clean Mo(110), MoCl5 adsorbed on a full inhibitor layer of 1,2,4-triazole (bound by triazole → C2H3N3*; 2.6 per nm²), less one molecule per cell,, 1.54 nm² cell / r²SCAN+rVV10 / shortest Cl–Mo distance between the molecule and the surface (Cl in the molecule, Mo in the surface): 2.46 Å / min. d(Mo···Mo) between adsorbate and surface: 2.71 Å / height of the precursor Mo atom above the topmost heavy atom of the undisturbed layer: 0.0 Å / net molecular charge in the adsorbed state (Bader partitioning): -1.89 e